Calculated properties

m-hafnium oxide, interstitial O (Oᵢ), charge +1, spin 1/2, about C1 symmetry, nucleus: Hf with 8 O at 2.04 to 2.77 Å, 2.77 Å from the atom with the most spin | r2SCAN on HSE06 geometries (remark: the isotropic part lacks core polarization) | isotropic ¹⁷⁷Hf hyperfine coupling a: 5.36 MHz | axial ¹⁷⁷Hf hyperfine coupling b (A∥ = a + 2b): 1.90 MHz